Computed values

BaHfPt (P4/nmm, #129) by r²SCAN → plasma frequency 3.48 eV, rms Fermi velocity 3.68 ×10⁵ m/s, resistivity times mean free path 15.7 ×10⁻¹⁶ Ω m², lowest plasma frequency 3.12 eV, highest plasma frequency 3.64 eV, resistivity times mean free path along best axis 14.4 ×10⁻¹⁶ Ω m²